DFT results

the Al1 Cr8 Ta3 (11-20) surface in P3m1, #156 (non-spin-polarized) was studied in r²SCAN, where its surface energy equals 3.3 J/m². Within r2SCAN+rVV10, the Ag1 Cd1 Cu1 Si1 Te4 (112) surface in I-4, #82 is found to have a surface energy of 0.6 J/m². Within r2SCAN+rVV10, the Ba2 Cu1 Sn3 (110) surface in Fmmm, #69 is found to have a surface energy of 0.8 J/m². The (001) surface of CsYTe4 in P4/nbm was studied in r2SCAN+rVV10 (remark: may be polar), where its surface energy equals 0.6 J/m². Within r²SCAN, the (001) surface of V4SiC2 in Cmcm is found to have a surface energy of 2.6 J/m². Within r²SCAN, the (10-4) surface of Lu6Te2S in P21/c is found to have a surface energy of 0.9 J/m². Within r²SCAN, the Cr3Si-type Ti₃Hg (110) surface is found to have a surface energy of 2.0 J/m². Within r²SCAN, the Ir1 Si1 Ti1 (100) surface in Pnma, #62 is found to have a surface energy of 2.4 J/m². the Ba2 Hf1 O6 Ti1 (211) surface in Fm-3m, #225 was studied in r²SCAN, where its surface energy equals 1.3 J/m². the Mn1 U1 (210) surface in Fd-3m, #227 was studied in GGA-PBEsol, where its surface energy equals 2.4 J/m². the monoclinic Ba₂MgSi₂O₇ (021) surface was studied in r2SCAN+rVV10, where its surface energy equals 1.1 J/m². the In6 Pd1 Sn2 (011) surface in Amm2, #38 was studied in r2SCAN+rVV10, where its surface energy equals 0.7 J/m².